crystal  case  method  remark  mean Br-Si ICOHP for added Br bonded to 1 Si [eV]  mean ICOBI per Br–Si bond, added Br with 1 Si neighbors
Si0.5Ge0.5(100)-(2×1), with one H on each dimer atom, after replacing 3.3 H per nm² by Br  1.23 nm² cell  r2SCAN+rVV10  from a provisional projection; one random arrangement of the alloy  -6.26  0.91
α-quartz SiO$_{2}$(0001) slab with 4.9 HBr adsorbed per nm² of its initially bare, Si–O–Si-bridged face  1.44 nm² supercell  r2SCAN+rVV10  a rebuilt layer, which a real surface needn't reach; from a provisional projection  -6.70  0.85